When hexagonal InY$_2$ in P6$_3$/mmc is calculated with r2SCAN, the Young's modulus is 77 GPa.

We ran r2SCAN on tetragonal Ag$_5$Pd$_4$ in I4/mmm and found that its Young's modulus is 119 GPa.

We ran r2SCAN on tetragonal NbSbSi in P4/nmm and found that its Young's modulus is 257 GPa.

When CeNiC2 in Amm2 is calculated with r2SCAN, the Young's modulus is 213 GPa.

We ran r2SCAN on triclinic Ge$_2$Na$_2$O$_7$Zr in P$\bar{1}$ and found that its Young's modulus is 98 GPa.